First-principles data

With r2SCAN meta-GGA, we obtain for trigonal YTa2C3 [P-3m1] a density of 10.86 g/cm³, an energy above competing phases of -11 meV/atom, a cohesive energy of 7.81 eV/atom and a states at Fermi level of 0.25 per eV per atom. With r2SCAN meta-GGA, we obtain for B1 YSb a density of 5.85 g/cm³, an energy above competing phases of -307 meV/atom, a cohesive energy of 4.73 eV/atom and a states at Fermi level of 0.11 per eV per atom. When YSb (Fm-3m) is measured, the density is 5.97 g/cm³ (cubic) and the cohesive energy is 911 kJ/mol (heats of formation). Calculations on tetragonal CsZn2PS [I4mm] with r²SCAN+rVV10 yield a density of 4.62 g/cm³, an energy above competing phases of -8 meV/atom and a cohesive energy of 2.95 eV/atom. With r²SCAN+U, we obtain for γ-MnO(OH) [P21/c] a density of 4.28 g/cm³ and an energy above competing phases of -18 meV/atom. In experiments on MnO(OH) (P21/c), the density is 4.3 g/cm³ (manganite (γ)).